Computed values

With r2SCAN, we obtain for ordered Sc0.75Al0.25N (space group C2/m) a total energy with respect to the P21/m-ordered phase of 13.18 meV atom⁻¹. Calculations on AgAuS (space group C2/c) with optB88-vdW (remark: doubtful: it includes the strain energy of another functional's geometry) yield a total energy with respect to the P21/m-ordered phase of 4.795 meV atom⁻¹. With HISS+SOC, we obtain for SbSeCl (space group C2) (remark: doubtful: it includes the strain energy of another functional's geometry) a total energy with respect to the P21/m-ordered phase of 79.25 meV atom⁻¹. Calculations on TeAsI (space group Cm) (Pm configuration, 50% heteroatomic pairs) with LAK (remark: doubtful: it includes the strain energy of another functional's geometry) yield a total energy with respect to the P21/m-ordered phase of 20.89 meV atom⁻¹. Calculations on ZrSeTe (space group Cm) with PET-OMat-S (machine-learned potential) (remark: doubtful: it includes the strain energy of another functional's geometry) yield a total energy with respect to the P21/m-ordered phase of 0.209 meV atom⁻¹. With LDA, we obtain for ordered MoS0.5Se1.5 (space group Cm) (remark: doubtful: it includes the strain energy of another functional's geometry) a total energy with respect to the P21/m-ordered phase of 3.672 meV atom⁻¹.